Relaxed structures from a DFT study of the aqueous cleavage of the Si-O bond of Si(OH)3-OPO(OH)2 (a cluster model of phosphosilicate glass) by HF; 3 further explicit waters

They can include metastable forms and fragments. Learned potentials proposed many of the starting structures.

An intermediate (1 F, 12 H, 10 O, 1 P and 1 Si atoms, singlet), relaxed in B3LYP-D4 in a continuum of water:
25
pbc="F F F"
O -1.206 -1.057 2.119
P -0.462 0.167 1.564
O 0.389 0.668 2.754
O -1.506 1.262 1.144
O 0.395 -0.158 0.348
Si 0.887 0.558 -1.247
O 2.286 1.115 -0.513
O -0.501 1.505 -1.2
O 0.823 -0.992 -1.867
F 1.346 1.215 -2.758
O -1.194 -2.808 -1.501
O 2.388 2.03 2.036
O -2.745 -2.252 0.586
H 1.205 1.272 2.505
H -1.315 1.557 0.197
H 2.882 1.584 -1.116
H -0.612 2.141 -1.922
H 1.068 -1.046 -2.803
H -1.892 -1.55 1.464
H -0.762 -3.666 -1.375
H -0.455 -2.157 -1.589
H 2.424 1.765 1.079
H 2.211 2.984 2.037
H -2.193 -2.461 -0.224
H -3.463 -1.676 0.279
